cubic CuRh5Se8 [F-43m, no. 216]
functional: r2SCAN
theoretical density: 7.33 g/cm³

cubic Mo2Fe21B6 [Fm-3m, no. 225]
functional: r2SCAN
theoretical density: 7.84 g/cm³

C15 UOs2
functional: r2SCAN
theoretical density: 19.3 g/cm³
experiment: density = 19.42 g/cm³ (MgCu2 type (C15), 297 K, X-ray powder diffraction)

tetragonal Sr2Pd3AlSn4 [P-4m2, no. 115]
functional: r2SCAN
theoretical density: 7.05 g/cm³

trigonal BaSc(PO4)2 [P-3m1, no. 164]
functional: r2SCAN
theoretical density: 3.45 g/cm³

orthorhombic Bi2CoO3(SO4) [Pbcm, no. 57]
functional: r²SCAN+U+rVV10
theoretical density: 6.90 g/cm³

tetragonal Sr2CaPt4Sb3 [P-4m2, no. 115]
functional: r2SCAN
theoretical density: 9.50 g/cm³

monoclinic TeSe2O6 [P21/c, no. 14]
functional: r2SCAN
theoretical density: 4.28 g/cm³

cubic In7Ga [Fm-3m, no. 225]
functional: r2SCAN
remark: elastically unstable
theoretical density: 7.18 g/cm³

monoclinic SrNi2Sn2 [C2/m, no. 12]
functional: r2SCAN
remark: elastically unstable
theoretical density: 6.83 g/cm³

La8Co4Au [C2/m]
functional: r2SCAN
theoretical density: 6.74 g/cm³

Sc2FeAl3 [P63/mmc]
functional: r2SCAN
theoretical density: 3.67 g/cm³

rhombohedral Mg4PdPt3 [R-3m, no. 166]
functional: r2SCAN
remark: elastically unstable
theoretical density: 10.6 g/cm³

CaCu5-type LaCo5 [P6/mmm, no. 191]
functional: r2SCAN
theoretical density: 8.18 g/cm³
experiment: density = 8.05 g/cm³ (CaCu5 type)

Sr5Mn4O10(CO3) [Pm]
functional: r²SCAN+U
theoretical density: 4.96 g/cm³

Pb5I2F8 [R3m]
functional: r²SCAN+rVV10
theoretical density: 8.03 g/cm³

orthorhombic NbSe5 [Cmcm, no. 63]
functional: r²SCAN+rVV10
theoretical density: 5.42 g/cm³

C40H26K2O8 [C2/c]
functional: r²SCAN+rVV10
theoretical density: 1.68 g/cm³

tetragonal YSc2Mg3 [P4/mmm, no. 123]
functional: r2SCAN
theoretical density: 2.81 g/cm³

tetragonal Dy5Ir4Si10 [P4/mbm, no. 127]
functional: r2SCAN
theoretical density: 9.17 g/cm³

cubic ZnIn [Pm-3m, no. 221]
functional: r2SCAN
remark: elastically unstable
theoretical density: 7.23 g/cm³

monoclinic Zn2Ta2O7 [C2/m, no. 12]
functional: r2SCAN
theoretical density: 6.79 g/cm³

hexagonal Pd3Cu [P63/mmc, no. 194]
functional: r2SCAN
theoretical density: 11.2 g/cm³

orthorhombic Ga2SnGeS6 [Fdd2, no. 43]
functional: r²SCAN+rVV10
theoretical density: 3.68 g/cm³
experiment: density = 3.651 g/cm³ (orthorhombic, calculated from X-ray cell)

monoclinic (NO2)ClO4 [C2/c, no. 15]
functional: r²SCAN+rVV10
theoretical density: 2.39 g/cm³
experiment: density = 2.2 g/cm³ (solid, single crystal)

monoclinic AgGa2O2(AsO4) [C2/c, no. 15]
functional: r2SCAN
theoretical density: 5.20 g/cm³

hexagonal LaIrGa [P-62m, no. 189]
functional: r2SCAN
theoretical density: 10.6 g/cm³

monoclinic Ca4MgGa [C2/c, no. 15]
functional: r2SCAN
theoretical density: 2.06 g/cm³

orthorhombic La5AgTi2O7S5 [Pnma, no. 62]
functional: r2SCAN
theoretical density: 5.42 g/cm³

tetragonal La2Pt4Sn3As [P-4m2, no. 115]
functional: r2SCAN
theoretical density: 11.1 g/cm³

monoclinic vanadium dioxide [P21/c, no. 14]
functional: r²SCAN+U
theoretical density: 4.64 g/cm³
experiment: density = 4.65 g/cm³

tetragonal BiSbOS2 [P4/nmm, no. 129]
functional: r²SCAN+rVV10
theoretical density: 6.57 g/cm³